| Formula | Space group | System | Functional | Remark | Result |
|---|---|---|---|---|---|
| HfCu2In | - | thin film exposing the (110) face, about 9 Å thick, with gold in place of the outermost copper | rev-vdW-DF2 | - | work function Φ 5.00 eV |
| orthorhombic TaW3S4Se4 | Imm2 | neutral tantalum self-interstitial (Ta_i), 24-atom supercell | rVV10 | - | average DOS within approximately ±0.4 eV of the Fermi level 0.316 states/eV per atom |
| (11-20) rhombohedral ordered PbSe0.5Te0.5 surface | R3m | 6.5 Å thick layer | HSE06 | - | mean NN distance 2.876 Å; geometric slab thickness excluding atomic radii 4.457 Å; shortest interatomic distance 2.748 Å |
| Pt4NiAl2Co3 | Amm2 | - | PBEsol | - | average DOS within approximately ±0.4 eV of the Fermi level 0.944 states/eV per atom; spin polarization P close to the Fermi level -49.71 %; G_VRH 99.73 GPa; Young's modulus E in the Hill approximation 260.2 GPa; Γ-point frequency of the computational cell's topmost phonon branch 330.0 cm^-1; maximum spin magnetic moment on a single atom 1.750 Bohr magnetons |
| hexagonal SrHOI | P6_3mc | tellurium at the iodine position (Te_I), 1/8 substitution | mBEEF | - | net μ_spin per cell 1 Bohr magnetons; maximum spin magnetic moment on a single atom 0.445 Bohr magnetons |
| ScTi2NbC4 | Imma | - | HSE06 | - | average DOS within approximately ±0.4 eV of the Fermi level 0.119 states/eV per atom |
| tetragonal germanium monophosphide | - | neutral phosphorus antisite on the germanium site (P_Ge), 32-site supercell, μ_P at the P-rich limit | PET-OMat-S (machine-learned potential) | - | E_form 0.38 eV |
| SrRh2P2 | P3221 | Ru substituting for Rh (site 2 of 2), 1 in 12 | r2SCAN | - | lattice constant a 6.727 Å; c 7.057 Å; average nearest-neighbor distance at the 4-coordinate dopant site 2.274 Å; volume change per atom -0.069 % |
| tetragonal Rb2NaNbOF5 | I4mm | chlorine at the fluorine position (Cl_F) (4-fold site), 1/20 substitution | BEEF-vdW | doubtful: the average over energy may be far from the value at the Fermi level itself, and can even change the other way | average DOS within approximately ±0.4 eV of the Fermi level 0.282 states/eV per atom |
| (010) orthorhombic Ba2Au2Sn surface | Immm | 6.4 Å thick layer | r2SCAN | - | conduction band minimum below the vacuum level 2.67 eV |
| (11-20) hexagonal SrZnOTe surface | P6_3mc | 10.4 Å thick layer | r²SCAN+D4 | - | surface energy per unit area 0.57 J/m^2 |
| (101) tetragonal K2OsO2Cl4 surface | I4/mmm | 10.8 Å thick layer | LDA | - | E_vac − E_VBM 6.05 eV |
| tetragonal TiV27Co4 | I4/mmm | - | LDA | - | average DOS within approximately ±0.4 eV of the Fermi level 1.387 states/eV per atom |
| (110) orthorhombic CaY2Se4 surface | Imma | 5.8 Å thick layer | HSEsol+SOC | - | calculated smallest direct gap 2.898 eV |
| Sr2SnO4 | P42/ncm | Cr substituting for Sn, 1 in 4 | PBEsol | - | lattice constant a 5.687 Å; c 12.36 Å; average nearest-neighbor distance at the 6-coordinate dopant site 1.932 Å; volume change per atom -3.433 % |
| hexagonal Zr5Sn3C | P6_3/mcm | neutral zirconium vacancy (V_Zr) (8-fold site), 36-atom supercell | r2SCAN | - | average displacement of first-nearest-neighbor atoms away from the defect site -0.080 Å; greatest distance moved by any host atom 0.093 Å |